Simulation summary

crystal, symmetry, case, theory, remark, result
Nb2MoWSe8, Pm, -, r2SCAN+D3(BJ), -, mean density of states in a window of roughly ±0.4 eV centred on E_F 0.394 states/eV per atom
TiPtGa, No. 194, "Ta_Ti, 1 in 12", r²SCAN, -, lattice parameter a 4.382 Å; c 5.510 Å; mean distance between the dopant and its 14 nearest neighbours 2.867 Å; volume change per atom 0.390 %
Ti5Te, No. 65, -, GGA-PBEsol, -, mean density of states in a window of roughly ±0.2 eV centred on E_F 1.331 states/eV per atom; G_Hill 33.89 GPa; Young's modulus E in the Hill approximation 92.87 GPa; Poisson's ratio (Hill) 0.370; polycrystalline longitudinal sound velocity 5.260 km s⁻¹; transverse sound velocity v_t of the polycrystalline aggregate 2.388 km s⁻¹
gamma′-Ni3Al, Pm-3m, "Ge substituting for Ni, 1 in 24", MS-PBEl, -, mean density of states in a window of roughly ±0.4 eV centred on E_F 0.573 states/eV per atom; spin polarization near the Fermi level -31.81 %; total spin moment m_s of the cell 4.146 Bohr magnetons; max. atomic spin moment m_s 0.363 Bohr magnetons
LaYSc2Cu4O8, No. 12, -, BEEF-vdW, doubtful, electron effective mass 1.15 m0
ordered Ta0.375Nb0.625, No. 123, "Vac_Ta⁰ (site 2 of 2), 32-atom cell, Nb-rich", HSE06, doubtful: it includes the strain energy of another functional's geometry, formation energy 3.23 eV
rock-salt NpS, -, "S_i⁰, 32-atom cell", PBEsol+D3(BJ)-ATM, -, mean density of states in a window of roughly ±0.4 eV centred on E_F 2.758 states/eV per atom; spin polarization near the Fermi level 79.27 %; total spin moment m_s of the cell 63.01 Bohr magnetons; max. atomic spin moment m_s 3.304 Bohr magnetons
L1₂-ordered Pt3Ag, -, "Zr_Pt, 1 in 24", GGA-PBEsol, doubtful, energy of substitution -3.34 eV
Ca4PdAg, P4/mmm, "neutral Ag-on-Pd antisite, 24-atom cell, from the pure elements", revTPSS, doubtful: it includes the strain energy of another functional's geometry, formation energy 0.97 eV
Sc4ZrN4, No. 87, "Vac_Sc⁰, 36-atom cell, from the pure elements", HSE06, doubtful: it includes the strain energy of another functional's geometry, formation energy 4.15 eV
Ta2Ru, P4/mmm, "(110) surface, 6.7 Å film", HSE06, doubtful: it includes the strain energy of another functional's geometry, E_surf 2.77 J m⁻²
In4GaTe3Se2, No. 160, "(010) facet, 8.4 Å film", HSE06, -, electron work function 4.58 eV